DFT results

We ran SOGGA on AlCsTe<sub>2</sub> in C2, No. 5 and found that its ΔE<sub>f</sub> is -0.71 eV atom⁻¹.

When C<sub>5</sub>Sc<sub>8</sub>Si in I-4, No. 82 is calculated with DFT-r2SCAN, the ΔE<sub>f</sub> is -0.61 eV atom⁻¹.

We ran HSE06+D3(BJ) on CdS<sub>4</sub>Sb<sub>2</sub> in C2/m, No. 12 and found that its ΔE<sub>f</sub> is -0.50 eV atom⁻¹.

When ordered MnAl<sub>0.5</sub>In<sub>1.5</sub> in Fmmm, No. 69 is calculated with DFT-PBEsol, the ΔE<sub>f</sub> is 0.09 eV atom⁻¹.